crystal, symmetry, functional, magnetic moment per atom [μB/atom]
S2Ta, "P-62c, #190", vdW-DF-cx, 0.00